PBEsol predicts that Mg2O4Zr in I-42d (remark: doubtful) has a Poisson's ratio νH in the Hill approximation of 0.333 and a longitudinal wave velocity of the polycrystalline aggregate of 5.524 km/s.
r²SCAN predicts that FH4N in P63mc has an a of 4.414 Å and a lattice constant c of 7.128 Å. Measurements on it find a = 4.441, c = 7.173 Å (wurtzite (B4)).
LDA predicts that GaAl5Sb6 in Cm has a theoretical largest gap near EF of 0.897 eV and a theoretical energy gap between occupied and unoccupied states of 0.897 eV.
HSE06 gives Pb(Al) in Al2O4Zn in I41/amd (substitution level 1/8) (remark: doubtful) a total spin moment per cell of 0.000 μ_B and a maximum local spin moment of 0.000 μ_B.
PBEsol predicts that neutral Vac(In) (site 1 of 2) in BiIn2Ni6Sb in P2 (vs. pure elements, 30 atoms/cell) has a ΔEf of 2.8 eV.
WC predicts that PtSe8Sn3 in R-3m (remark: doubtful: it includes the strain energy of another functional's geometry) has a formation energy per atom of -0.4 eV atom⁻¹.
PBEsol predicts that CGeSi2(11-20) surface in P3m1 (thickness t = 3.4 Å) has a specific surface energy of 0.5 J/m^2.
PBE gives GeO2 in P43212 an a of 5.078 Å, a lattice constant c of 7.313 Å, a density of 3.685 g/cm^3, a nearest-neighbor distance averaged over all atoms of 1.779 Å and a shortest interatomic distance d_min of 1.779 Å. Measurements on GeO2 (P43212) find a = 4.99, c = 7.06 Å (α-cristobalite type). Measurements on GeO2 (rutile, P42/mnm) find a density of 6.286 g/cm³ (293 K, X-ray).
PBEsol predicts that cubic NSc(001) surface (thickness t = 6.7 Å) has a specific surface energy of 1.4 J/m^2.
LDA gives ε-Cu3Sn(100) surface in Pmmn (thickness t = 6.4 Å) (remark: doubtful: it includes the strain energy of another functional's geometry) a specific surface energy of 1.3 J/m^2.
PBE predicts that GaNi2Sb(100) surface in Pmn21 (thickness t = 5.5 Å) has a workfunction of 4.5 eV.
PBE predicts that Cu5W in P6322 has an average DOS within approximately ±0.4 eV of the Fermi level of 0.692 states/eV per atom, a modulus of rigidity (Hill average) of 46.24 GPa, a VRH-averaged elastic modulus E of 127.0 GPa, a second-order elastic constant C11 of 254.5 GPa, a second-order elastic constant C12 of 150.3 GPa and a second-order elastic constant C13 of 107.7 GPa.
PBEsol predicts that L11 CoPt(10-10) surface (thickness t = 3.8 Å) has a specific surface energy of 2.3 J/m^2.
optB88-vdW gives Cd substituting for Cu in Cu2GaAlO4 in P-3m1 (under -3% of biaxial strain in the (0001) plane, 1 in 8) (remark: doubtful: the moment doesn't fit the electron count, so bands are partly filled on this k-mesh) a total spin moment per cell of 0.675 μ_B and a maximum local spin moment of 0.177 μ_B.
PBE+D3 predicts that ordered Sn0.5Si0.5O2(110) surface in C2221 (thickness t = 10.2 Å) (remark: doubtful: it includes the strain energy of another functional's geometry) has a specific surface energy of 0.7 J/m^2.
PBE gives SnSeS in Imma a formation energy per atom of -0.4 eV atom⁻¹.
r²SCAN predicts that Se(N) (next to 3 Si) in ordered Ge1.5Si1.5N4 in R3 (substitution level 1/16) (remark: doubtful: it includes the strain energy of another functional's geometry) has a substitutional energy of 5.0 eV.
PBE0 predicts that Sb(Se) (next to 1 Hg and 3 Mg) in ordered Mg0.5Hg0.5Se in P3m1 (x_Sb = 5.56%) (remark: doubtful) has a theoretical largest gap near EF of 1.239 eV.
PBE predicts that Lu(10-10) surface in P63/mmc (thickness t = 12.2 Å) has a workfunction of 3.5 eV. In the lab, Lu (P63/mmc) shows a work function of 3.14 eV (thermionic).
PBE gives CdHg5Se6 in Pm a formation energy per atom of -0.3 eV atom⁻¹.
PBE gives the (110) surface of CoNiCu in I4mm (7.1 Å film) an average DOS within approximately ±0.2 eV of the Fermi level of 1.138 states/eV per atom, a spin polarisation of the electronic states near the Fermi level of -69.62 % and a maximum local spin moment of 1.868 μ_B.
PBEsol gives Au5CuSn6(100) surface in C2/m (thickness t = 13.2 Å) a specific surface energy of 0.8 J/m^2.
PBEsol predicts that BaLi4P2 in I41/amd has a direction-averaged hole mass mh (harmonic mean) of 2.687 m₀, a modulus of rigidity (Hill average) of 9.79 GPa, a VRH-averaged elastic modulus E of 26.45 GPa, a second-order elastic constant C11 of 69.87 GPa and a second-order elastic constant C12 of 2.12 GPa.
HSEsol predicts that a two-dimensional (2D) nanosheet of beta-BrHfN (number of layers: 3) has a valence band maximum below the vacuum level of 6.9 eV.